Simulation summary

- near-interface Si dangling bond (back bonds: 2 Si, 1 O) in a HfO2/SiO2/Si(001) stack, 0.5 Å into the Si from interface 4, the lower (001) face of Si against SiO2, total charge +1, reaction: Si-F → bare Si + F in a nearby bond: HISS + transition-state theory with a kT/h prefactor (remark: one path at one site in one model; not checked against measurements) log10 of the reverse rate per second (at 125 °C) -4.4, log10 of the reverse rate per second (at 400 °C) 2.9